Computed values

Q: What does MS-B86bl give for the (110) surface of BaAgInP2 (C2/m) (8.1 Å film)?
A: The ionisation energy is 3.3 eV.

Task: estimate the r²SCAN result for the (010) facet of Ta₂Pd intermetallic (Fmmm) (film 12.8 angstroms in thickness).
Answer: E_vac − E_F 4.3 eV

Task: estimate the HSE result for the (010) facet of Sc₂Te₃ (scandium telluride) (Immm) (film 14.4 angstroms in thickness).
Answer: ionisation energy 5.3 eV

Q: What does HSE give for EuFe₂Si₂ (europium iron silicide) (I4/mmm)?
A: The electronic density of states near the Fermi level (within about 0.4 eV) is 0.508 states/eV per atom, the spin polarisation of the electronic states near the Fermi level is 14.04 % and the largest local magnetic moment (spin contribution) is 6.862 μB.

Task: estimate the optB88-vdW result for Pt at the Ir position in Ir₂NiGa intermetallic (Fm3̄m) (sublattice concentration 1/16) (remark: doubtful: it includes the strain energy of another functional's geometry).
Answer: energy of substitution -0.4 eV

Q: What does r²SCAN+rVV10 give for TaTiCo₅Ru intermetallic (Pmm2)?
A: The electronic density of states near the Fermi level (within about 0.4 eV) is 1.233 states/eV per atom.

Q: What does WC give for the (112̄0) facet of InSbTe₂ (R3m) (film 6.4 angstroms in thickness) (remark: doubtful: it includes the strain energy of another functional's geometry)?
A: The specific surface energy is 0.4 J/m2.

Task: estimate the PET-OMat-S (machine-learned potential) result for Cu₂CoRhAl₇ intermetallic (C2).
Answer: volume 14 A^3/atom

Q: What does HSE give for TaNbO5 (C2/m)?
A: The calculated largest energy gap near the Fermi level is 3.152 eV and the calculated energy separation between the highest filled and lowest empty states is 3.152 eV.

Task: estimate the PET-OMat-S (machine-learned potential) result for the (10-10) surface of La2Pd3Zn6 (P-62m) (13.2 Å film).
Answer: specific surface energy 0.9 J/m2

Task: estimate the PET-MAD-S 1.6 (machine-learned potential) result for HfPtPd2 (Cmcm).
Answer: arithmetic mean of the Voigt and Reuss shear moduli 71.09 GPa, Hill-averaged Young's modulus 189.4 GPa, VRH Poisson's ratio 0.332, isotropic aggregate V_P 4.309 km s⁻¹, polycrystalline transverse sound velocity 2.160 km s⁻¹ and Debye temperature from elastic constants 286.4 K

Task: estimate the GGA-PBEsol result for a neutral Si-site vacancy (10-fold site) in ZrNi₃Ge₂Si₂ (Pm) (32-atom supercell, referenced to the pure elements) (remark: doubtful: a label or description may not fit the structure that was computed).
Answer: formation enthalpy 0.6 eV

Q: What does HSE06+D3(BJ) give for a sheet of ErSeI (Pmmn) (1 layer) (remark: not the ground state)?
A: The ionisation energy is 6.9 eV.

Task: estimate the r²SCAN result for a neutral Ta-site vacancy in TaFeAs (tantalum iron arsenide) (Pnma) (24-atom supercell, referenced to the pure elements).
Answer: formation enthalpy 1.1 eV

Q: What does GGA-PBEsol give for a neutral Ti-site vacancy (site 2 of 4) in Ti₉VSi₆ (titanium vanadium silicide) (P312) (cell size N_atoms = 32)?
A: The electronic density of states near the Fermi level (within about 0.4 eV) is 0.706 states/eV per atom.

Task: estimate the GGA-PBEsol result for Sb substituting for Bi in Sc4BBi2 (I4/mmm) (1 in 10).
Answer: electronic density of states near the Fermi level (within about 0.4 eV) 0.617 states/eV per atom